Within ωB97M-V//ωB97X-D3(BJ), gaseous HfCpF2 (name: (cyclopentadienyl)difluorohafnium) is found to have a cation energy change on optimisation from the neutral molecule's geometry of -0.12 eV and a ΔE for anion relaxation from the neutral equilibrium structure of -0.03 eV.
B on O's site in alpha-Al2O3 (R-3c) (with the pure elements as reservoirs) was studied in r2SCAN with HSE06 band edges (remark: not checked against measurements), where its defect formation energy E^f for a mid-gap Fermi level equals 10.68 eV and its stable charge state q at midgap E_F equals 2 e.
Within DFT-r2SCAN, an O atom (bonded to 3 Ga at 1.86 to 1.88 Å) in a-InGaZnO4 (cooling rate 3 K/ps) (pristine, quenched model 3) (remark: such values missed their lab check; a learned potential made the glass) is found to have a C_Q(¹⁷O) of 6.35 MHz and an electric field gradient asymmetry parameter of 0.17.
Within transition-state theory on optB88-vdW//r2SCAN+rVV10, the reaction MoO2Cl2 → MoOCl2* + O* at a full inhibitor layer of phenol (bound by phenol → C6H5O* + ½ H2; 2.6 per nm²) on bare Mo(110) (1.54 nm² cell, gas at 10 Pa) (remark: not checked against measurements; from a constrained structure, not a true saddle; with estimated vibrations) is found to have an Arrhenius activation energy of the reaction from the adsorbed state at 400 °C of 0.18 eV, a log10 of the forward rate constant from the adsorbed state (s⁻¹) at 400 °C of 11.9, a decadic logarithm of the reverse reaction rate constant, k in s⁻¹, at 400 °C of 7.0 and a base-10 logarithm of the per-site forward rate in s⁻¹ at 400 °C, assuming no reverse reaction of 2.1.